Calculated properties

When Zn substituting for Mg (next to 3 Se and 1 Te) in Mg2Cd4Se5Te (P3m1) (1 in 8) is calculated with PBE0, the calculated largest Eg near the Fermi energy is 1.779 eV and the calculated energy gap between occupied and unoccupied states is 1.779 eV.